Computed values

Within rev-vdW-DF2//r2SCAN+rVV10, the reaction O(surface) + 2 HF(g) → 2 F(surface) + H2O(g) on initially bare m-HfO2(-111) after substitution of 0.8 O/nm² by 2 F per O removed (periodic surface cell, 1.31 nm² in area) (remark: not checked against measurements) is found to have a cumulative average reaction energy up to this coverage, starting from zero of -2.37 eV.